DFT results

According to GGA-PBEsol, Co1 Ni2 Pt1 Si4 (Pm) has a lattice constant a of 5.199 Å, a length of lattice vector b of 3.358 Å, a c-axis lattice parameter of 5.721 Å, a ρ$_{calc}$ of 8.041 g/cc, an average nearest-neighbor distance ⟨d$_{NN}$⟩ of 2.288 Å and a β (conventional cell) of 90.36 degrees.
At the GGA-PBEsol level, YHfC4 (Pmmm) shows a lattice constant a of 2.733 Å, a length of lattice vector b of 3.615 Å, a c-axis lattice parameter of 6.120 Å, a ρ$_{calc}$ of 8.664 g/cc, an average nearest-neighbor distance ⟨d$_{NN}$⟩ of 1.887 Å and a min. Y–1NN distance of 2.724 Å.